DFT results

Crystal & Theory & Remark & Result \\
\hline
MnIr(112)/HgCdTe$_{2}$(100) [zincblende (110)] interface, fit 2 & r²SCAN+rVV10 & - & shortest nearest-neighbour distance across the interface 2.65 Å; interfacial dipole shift -0.0404 eV \\
V$_{3}$B$_{2}$(110)/SrCaSi(001) interface & r²SCAN+rVV10 & this method failed a lab check: work of separation & work of separation W$_{sep}$ 2.42 J m-2 \\
Bi(0001) on a Ta$_{2}$O$_{5}$(100) substrate & r²SCAN+rVV10 & - & interfacial distance 2.65 Å \\
Cmcm YGe(111) on Pnma Ir3Si4(100) & r²SCAN+rVV10 & - & work of separation W$_{sep}$ 2.37 J m-2; shortest nearest-neighbour distance across the interface 2.49 Å; contact potential difference Φ(YGe) − Φ(Ir$_{3}$Si$_{4}$) -1.05 eV \\